Simulation summary

| crystal | space group | case | method | result |
|---|---|---|---|---|
| orthorhombic boron nitride | Fmm2 | +2.4% uniaxial strain along [100], other dimensions held | DFT-LDA | reciprocal of the direction-averaged inverse hole effective mass 0.916 m0; E_strain 13.66 meV per atom; uniaxial tensile stress (negative in compression) 20.20 GPa |
| cubic CdHgCo₄O₈ | F4̄3m | - | GGA-PBE | reciprocal of the direction-averaged inverse hole effective mass 5.774 m0 |